Simulation summary

gas-phase protolysis Ir(acac)(CO)2 + HCOOH → Ir(HCOO)(CO)2 + Hacac, Hacac: acetylacetone (enol), acac: acetylacetonate
functional: transition-state theory with Eckart tunneling on ωB97M-V//ωB97X-D3(BJ)
remark: this method missed its lab check on rates; a lower saddle may exist
log10(k_∞/k_coll) at 100 °C: -9.5
log10(k_∞/k_coll) at 200 °C: -8.6
log10(k_∞/k_coll) at 300 °C: -8.0
log10(k_∞/k_coll) at 400 °C: -7.5

pristine Pt(111), ordered monolayer of the thiol C4H10S (R-SH → RS* + ½ H2, R = butyl), molecules packed at 5 per nm², 1 to a cell
functional: rev-vdW-DF2
remark: not checked against measurements
reaction energy per molecule relative to the uncoated surface and gas-phase molecules (negative = favorable): -1.73 eV
monolayer formation energy per unit area from the uncoated surface and the gas (negative if favourable): -8.7 eV/nm²
substrate workfunction (WF) before SAM deposition: 5.99 eV

bare Mo(110) surface, reaction Ru(tmm)(CO)3 → C7H5O3Ru* + H* (by C-H scission; Ru(tmm)(CO)3 = tricarbonyl(trimethylenemethane)ruthenium) at a full inhibitor layer of (dimethylamino)trimethylsilane (bound by SiMe3(NMe2) → SiC5H14N* + ½ H2; 2.0 per nm²), simulation cell cross-section 1.54 nm²
functional: rev-vdW-DF2//r2SCAN+rVV10
remark: not checked against measurements; the top may be a constrained point on the way into the layer
transition-state energy relative to the separated reactants: 0.35 eV
change in transition-state energy due to the inhibitor (inhibited − uninhibited, most favorable site on each): 4.96 eV

an O vacancy near the interface of amorphous Al2O3 on amorphous SiO2, 2.1 Å into the amorphous Al2O3 from interface 1, at a site bonded to 3 Al, Fermi level at the VBM of amorphous Al2O3, against O2 molecules
functional: HISS
remark: one site in one model; an unsure charge correction; a lower structure may be missing; not checked against measurements
formation energy of the +2 charge state: -2.45 eV